First-principles data

## Sn2ZrTiO6 (R3m, no. 160)
LAK results
remark: doubtful: it includes the strain energy of another functional's geometry
enthalpy of formation: -2.63 eV/atom

## BaY2Zr (P-6m2, no. 187)
DFT (PBEsol) results
enthalpy of formation: 0.22 eV/atom

## NbSTe (P-6m2, no. 187)
rev-vdW-DF2 results
enthalpy of formation: -0.79 eV/atom

## Mn2FeSb (F-43m, no. 216)
DFT-LDA results
remark: doubtful: it includes the strain energy of another functional's geometry
enthalpy of formation: 0.13 eV/atom

## BaZr3O6 (P4/mmm, no. 123)
DFT (PBEsol) results
enthalpy of formation: -2.82 eV/atom

## FeCoMnNi (Pmmm)
DFT (PBEsol) results
enthalpy of formation: 0.04 eV/atom

## YTiO3 (Pm-3m, no. 221)
DFT (PBE) results
enthalpy of formation: -2.98 eV/atom

## Fe2Ni (Fd-3m)
r2SCAN meta-GGA results
remark: doubtful: it includes the strain energy of another functional's geometry
enthalpy of formation: 0.26 eV/atom

## CdZn3SeSTe2 (Cm, no. 8)
PET-OMat-S (machine-learned potential) results
enthalpy of formation: -0.56 eV/atom

## MoWCr2N2 (P4mm, no. 99)
DFT (PBE) results
enthalpy of formation: -0.21 eV/atom

## Hf3Zr2N5 (R-3m, no. 166)
r2SCAN meta-GGA results
enthalpy of formation: -2.00 eV/atom

## Ni3GeSi2 (P21/m)
PET-OMat-S (machine-learned potential) results
enthalpy of formation: -0.36 eV/atom